{"compound": "tetragonal Hf2Co", "space_group": "I4/mcm, No. 140", "method": "PET-OMat-S (machine-learned potential)", "lowest optical-branch frequency at the BZ center (negative for an imaginary mode) [cm^-1]": 77.65}